Simulation summary

Formula & Symmetry & Case & Theory & Remark & Isotropic ⁸⁷Sr hyperfine coupling constant [MHz] & ⁸⁷Sr anisotropic hyperfine coupling b (A∥ = a + 2b) [MHz] \\
\hline
monoclinic ZrO2 & P21/c & Nb on Zr's site next to Sr on Zr's site, charge -2, spin 1/2, about C1 symmetry, nucleus: Sr with 7 O at 2.29 to 2.48 Å, part of the defect, 3.34 Å from the atom with the most spin & PBEsol on HSE06 geometries & the isotropic part lacks core polarization & -0.07 & -0.14 \\